1. Ir(111) with one fcc-bound O atom per four top-layer Ir atoms (2×2 periodicity), surface Ir atom (bonded to O and 9 Ir, and to Ge of the adsorbate; 1.2 Å below the adsorbate-free surface's top heavy atom; one of 3 alike) beside reacted GeCl4 (split into ClGe (on Ir) and 3 × Cl (on Ir)), coverage 0.98 per nm²: PBEsol ΔSCF on r²SCAN+rVV10 geometries (remark: its lab check passed, but had no case like this; other products may be lower) BE(Ir 4f7/2) relative to the Fermi edge with single-line experimental calibration 60.69 eV, iridium 4f7/2 core-electron binding energy shift (ΔCEBE) from the same level in the substrate -0.12 eV
2. otherwise H-saturated Si(110), reaction PH3(g) → PH2* + H* (dissociative adsorption) at two bonded surface atoms (bare Ge and bare Ge), 1.25 nm² cell: r²SCAN+rVV10 (remark: this method missed its lab check on barriers) forward reaction barrier from the adsorbed state 0.75 eV, energy of the transition state above the separated reactants -0.14 eV, reverse activation barrier E_a(rev) 1.59 eV
3. SrTiO3–LaAlO3 perovskite superlattice with (111) orientation, 3 and 1 cation planes in turn, stress-free, space group P1, pseudocubic axes a ≤ b ≤ c, single domain at 0 K and fixed strain: LDA (remark: the same calculation in r2SCAN+rVV10 missed its lab check; a very soft mode makes the permittivity uncertain normal to the layers; the cell is polar, so this may be a frozen ferroelectric's response; omits the quantum motion that keeps real SrTiO3 non-polar) minimum principal static relative permittivity 54.9, principal static dielectric constant ε_2 (ε_1 ≤ ε_2 ≤ ε_3) 58.2, maximum principal static relative permittivity 72.2
4. pristine RuAl(110), surface Al atom (bonded to 6 Ru and 3 Al, and to N of the adsorbate; 0.1 Å above the adsorbate-free surface's top heavy atom) beside intact adsorbed NH, coverage 1.00 per nm²: RPBE ΔSCF on r²SCAN+rVV10 geometries (remark: its lab check passed, but had no case like this) aluminum 2p3/2 core-electron binding energy shift (ΔCEBE) from the same level in the substrate 0.40 eV
5. chlorine incorporated in place of oxygen in an amorphous In-Zn-O network (In-to-Zn ratio of 2 to 1), at an O site originally bonded to In at 2.07 Å, In at 2.15 Å, In at 2.23 Å, In at 2.52 Å, Fermi level at the conduction band minimum, against ½Cl2 and ½O2: r2SCAN (remark: a learned potential made the glass; not checked against measurements; one site in one model; in a larger cell the conduction band may take its electrons; the ion has left its site, so it's more like an interstitial near a neutral vacancy; includes a lasting rearrangement of the glass) E_f (q = -1) 2.89 eV
6. NaCl-type MgO with 4 Be substituted for Mg per 16 formula units, one quasi-random cell, (111) film clamped to the lattice of VN, space group P1: DD-PBE0 on r²SCAN+rVV10 geometries (remark: not checked against measurements; for one orientation of the dopants) calculated energy band gap 7.90 eV
7. 2×1-reconstructed Si(100) with both atoms of each dimer terminated by one H apiece, reaction Si-H* + EtOH → Si-OEt* + H2 (EtOH = ethanol), 1.18 nm² cell: optB88-vdW//r²SCAN+rVV10 (remark: r2SCAN+rVV10 missed its lab check on barriers) transition-state energy relative to the adsorbed state 1.42 eV, saddle-point energy relative to the isolated reactants 1.03 eV
8. solid Ti(hmds)2Cl2, molecular crystal, space group P212121, 4 formula units per primitive cell: r²SCAN+rVV10//rev-vdW-DF2 (remark: the same calculation in rev-vdW-DF2 missed its lab check on differences between like compounds) sublimation energy at 0 K without ZPE 119.4 kJ mol⁻¹, ΔH_subl at 298 K (est., static energy less 2RT) 114.5 kJ mol⁻¹
9. tetragonal P42/nmc Hf0.5Zr0.5O2 with Y and Nb substituting 12.5% and 12.5% of the cations, respectively, stress-free, one quasi-random Hf12Zr12Y4Nb4O64 cell: r²SCAN+rVV10 (remark: this method missed its lab check) average low-frequency dielectric constant at constant strain 36.3, smallest principal component of the clamped static dielectric tensor 22.0, ε_2^S (static, ε_1^S ≤ ε_2^S ≤ ε_3^S, principal values) 41.4, largest principal static dielectric constant at fixed strain 45.5
10. a free-standing (111) film of 2 cation layers cut from brookite (Pbca) TiO2, indexed on a 9.2 × 5.4 × 5.1 Å cell, bare: one-shot HSE06 on r²SCAN+rVV10 orbitals and geometries (remark: not checked against measurements) γ_surf (mean of both faces) 0.85 J m-2
11. amorphous In-Ga-O with In:Ga = 2:1, 24 Ga atoms, defect-free, quenched sample 1: HSE06 on r²SCAN geometries (remark: such values missed their lab check; a learned potential made the glass) average magnitude of the ⁷¹Ga quadrupole coupling constant C_Q over all Ga atoms 18.7 MHz, mean absolute value of C_Q (eQV_zz/h) for ⁷¹Ga in the 15 GaO4 units 18.7 MHz, mean absolute value of C_Q (eQV_zz/h) for ⁷¹Ga in the 9 GaO5 units 18.7 MHz
12. β-trisilicon tetranitride, Pb substituting for Si (Pb(Si)), in its lowest form at each charge: DD-r²SCAN (remark: not checked against measurements) charge-state transition level (-2/0) referenced to the VBM 3.77 eV, rate of change with pressure of E_T − E_V for the (0/-2) level -8 meV/GPa, linear pressure coefficient of E_CBM − ε(0/-2) 22 meV/GPa
13. lone titanium atom on a free-standing one-layer 1T-PtS2 membrane with one missing S atom in the top face: rev-vdW-DF2 on r²SCAN+rVV10 geometries (remark: the same calculation in r2SCAN+rVV10 missed its lab check; the top is a crossing of two electronic states) transition-state energy for penetration relative to the free atom -3.88 eV
14. BiI(g) + e⁻ → Bi(g) + I⁻(g): PBE0-D3(BJ)//ωB97X-D3(BJ) (remark: not checked against measurements) 0 K thermochemical threshold energy -0.74 eV
15. reaction [Cd(H2O)7]²⁺ ⇌ [Cd(OH)(H2O)5]⁺ + H2O + H⁺ in aqueous solution: r²SCAN-D4/SMD//B3LYP-D4 with 12 explicit outer waters (remark: the same calculation in ωB97M-V/SMD missed its lab check; the method's mean absolute error on like measurements is 2.6 log units) pKa (25 °C) 5.0
16. NiSi2 (nickel disilicide) (Fm-3m, cubic), slip along [100] on the (001) plane, between atomic planes 1.39 Å apart, under 3% tensile strain along the plane's normal, counting the work against that constant stress: RPBE on r²SCAN geometries (remark: not checked against measurements) unstable stacking energy, atoms relaxed only perpendicular to the fault plane 1317 mJ/m²
17. amorphous Ga-Zn-O with Ga:Zn = 1:2, Zn atom (bonded to 4 O; 3.44 Å from the defect) at an O vacancy holding one H (charge -1; as H on metal; the missing O was bonded to 1 Ga and 3 Zn; nearest metals Zn at 1.5 Å, Zn at 1.6 Å, Zn at 1.8 Å, Zn at 2.0 Å and Zn at 3.3 Å): HSE06 on r²SCAN geometries (remark: such values missed their lab check; a learned potential made the glass; metals trap two of the electrons, and in HSE06 such forms are almost never as stable as charge +1; the sign means little, as η is near 1) ⁶⁷Zn quadrupole coupling constant (C_Q) 10.0 MHz
18. gas-phase dissociation In(O)Me → InO + CH3: r²SCAN-D4//ωB97X-D3(BJ) (remark: not checked against measurements) D_0 2.15 eV
19. bare Mo(110) slab, Cl atom (in Cl3W; bonded to W, and to 3 Mo of the surface) of the adsorbed product of the step WCl4* → WCl3* + Cl* (earlier: WCl5 dissociates at its bond to Cl), coverage 0.89 per nm²: PBEsol ΔSCF on r²SCAN+rVV10 geometries (remark: not checked against measurements; the product may have lower forms) Cl 2p3/2 core-electron binding energy shift (ΔCEBE) relative to Cl bound to H in an isolated HCl molecule once the adsorbate-free substrate's work function is added -2.88 eV
20. InGaZnO4 (indium gallium zinc oxide) (P2/m, monoclinic), vacancy-N pair (V(In)–N(O)), Ga and Zn ordered in rows, charge +2, on the In site with 6 O at 2.15 to 2.21 Å and the O site with 1 Ga at 1.94 Å and 3 In at 2.21 to 2.23 Å: r2SCAN (remark: such values missed their lab check, which had only other elements) ΔE_B(In 3d) w.r.t. perfect bulk (initial-state approx., 1 atom, 2.8 Å from defect center) 1.27 eV, ΔE_B(Ga 2p) w.r.t. perfect bulk (initial-state approx., 1 atom, 3.0 Å from defect center) 0.92 eV, ΔE_B(In 3d) w.r.t. perfect bulk (initial-state approx., 1 atom, 3.0 Å from defect center) 0.68 eV, ΔE_B(Ga 2p) w.r.t. perfect bulk (initial-state approx., 1 atom, 3.4 Å from defect center) 0.84 eV, ΔE_B(In 3d) w.r.t. perfect bulk (initial-state approx., 1 atom, 3.5 Å from defect center) 1.02 eV, ΔE_B(Zn 2p) w.r.t. perfect bulk (initial-state approx., 1 atom, 4.0 Å from defect center) 1.03 eV
21. reaction TiF* + H* → Ti* + HF* on Si-terminated C49-TiSi2(021) (axes a < c < b): harmonic transition-state theory on RPBE//rev-vdW-DF2 (remark: only an estimate, as no saddle converged) log10 k_fwd (s⁻¹ per site, unit coverages) at 200 °C -17.6, log10 k_fwd (s⁻¹ per site, unit coverages) at 300 °C -12.3, log10 k_fwd (s⁻¹ per site, unit coverages) at 400 °C -8.6, log10 of the reverse rate constant in s⁻¹ at 300 °C, per site at unit coverages 7.1
22. amorphous In-Ga-O with In:Ga = 1:5, Ga atom (neighbours O at 1.83, 1.83, 1.88 and 1.98 Å; nearest metal Ga at 2.81 Å; 2.06 Å from the defect) at an O vacancy (charge +1; the missing O was bonded to 1 In and 2 Ga; nearest metals Ga at 2.1 Å, In at 2.1 Å, Ga at 2.6 Å, Ga at 2.9 Å and Ga at 3.4 Å): HSE06 on r²SCAN geometries (remark: a learned potential made the glass; it may ionize in a larger cell; this form is never the stable one in HSE06) integrated s spin density within the atom's PAW sphere 0.021 electrons, on-site p spin magnetisation within the PAW radius 0.013 electrons, d-orbital spin population in the atom's PAW sphere 0.006 electrons
23. Pca2₁ ZrO2 with 6.25% Ce on the cation sites, (111) film at +1% biaxial strain, one quasi-random Zr30Ce2O64 cell: r²SCAN+rVV10 (remark: not checked against measurements) average low-frequency dielectric constant at constant strain 27.5, clamped out-of-plane dielectric constant of the film (static) 27.0, mean high-frequency relative permittivity 5.18, low-frequency dielectric constant along [100], the long axis, at constant strain 22.9, κ along b (static, fixed strain) 29.4, low-frequency dielectric constant along [001], the polar axis, at constant strain 30.3
24. bromellite (beryllium monoxide), P in an interstitial position (P(i)), with the pure elements as reservoirs: r²SCAN with HSE06 band edges (remark: a lower state may be missing; not checked against measurements) defect formation energy at mid-gap 11.41 eV, favored charge state for the Fermi level at the gap center 0.00 e
25. reactant complex (RC) for the ligand-exchange reaction WOF4 + SiH2Cl2 → WOClF3 + SiH2ClF in the gas phase, singlet: ωB97M-V//ωB97X-D3(BJ) (remark: not checked against measurements) ΔH_298 with respect to the isolated reactants -29.2 kJ mol⁻¹
26. GaAs (space group F-43m) doped with 3.4×10²⁰ cm⁻³ Be occupying 1.56% of the Ga sublattice, periodic array of neutral dopants, at the undoped r2SCAN lattice, no spin-orbit coupling: TASK on r²SCAN geometries (remark: not checked against measurements) number of delocalised holes introduced per dopant 1
27. 4H-carborundum, Si vacancy (V(Si)), 4H polytype, charge -1, spin 3/2, on the hexagonal site of Si, about C3v symmetry: r²SCAN on HSE06 geometries (remark: such values missed their lab check; not corrected for spin contamination; values under 150 MHz may be the supercell's) spin-spin contribution to the zero-field splitting D 20 MHz, magnitude of the spin-spin contribution to the fine-structure parameter E 0.00 MHz
28. two-atom system of uncharged N and Ba in free space, lowest electronic state found, head-on collision, by centre-of-mass energy: scalar-relativistic PBE0 (remark: not checked against measurements) distance of closest approach r_0 at E = 1000 eV 0.4597 Å, distance of closest approach r_0 at E = 3000 eV 0.2962 Å
29. gaseous GeMe2(vinyl), name: dimethyl(vinyl)germanium: B2GP-PLYP-D3(BJ)//ωB97X-D3(BJ) (remark: not checked against measurements) vertical ionisation energy (VIE) 7.06 eV, adiabatic ionization potential 6.16 eV, vertical electron affinity EA_v 0.66 eV, electron affinity (adiabatic) 1.30 eV, anion vertical detachment energy 1.83 eV
30. gas-phase reaction Ru(CH2CHCH2)2(cod) → Ru(cod) + CH2CHCH2CH2CHCH2, cod: 1,5-cyclooctadiene: r²SCAN+rVV10//PBE0-D3(BJ) (remark: the same calculation in ωB97M-V missed its lab check on main-group barriers; the saddle lies below the separated products) activation enthalpy ΔH‡ at 298 K, one step 243.8 kJ mol⁻¹
31. an O vacancy with added 2 H near the interface of orthorhombic Hf0.5Zr0.5O2(100) on amorphous SiO2, 0.3 Å into the orthorhombic Hf0.5Zr0.5O2 from interface 1: HSE06 (remark: one site in one model; this method missed its lab check) trap level E_t(+2/0) referenced to E_V of orthorhombic Hf0.5Zr0.5O2 3.89 eV, trap level E_t(0/-2) referenced to E_V of orthorhombic Hf0.5Zr0.5O2 4.97 eV
32. chlorine incorporated in place of oxygen in an amorphous In-Zn-O network (In-to-Zn ratio of 1 to 3), Fermi level at the conduction band minimum, against ½Cl2 and ½O2: HSE06 (relaxed in HSE06) (remark: a learned potential made the glass; not checked against measurements; the sites that gave a value needn't be typical; some sites trap no further electrons; some of its traps are shallow in r2SCAN, and may ionise in a larger cell) formation energy spread (1σ) over sites at charge -1 0.81 eV